Calculated properties

Fr2MnI2Cl4 (I4/mmm, No. 139) was studied in PBEsol+U (remark: doubtful: it includes the strain energy of another functional's geometry), where its energy relative to the composition-weighted average of Fr2MnCl6 and Fr2MnI6 in their Fm-3m forms equals -5.794 meV/atom.